First-principles data

Task: estimate the r²SCAN+U result for FeLiO2 [Fd-3m] (transition: Curie).
Answer: magnetic disordering energy 15 meV per spin, fraction of the local moment magnitude retained in the spin-disordered state 100 % and pressure change on spin disordering -0.5 GPa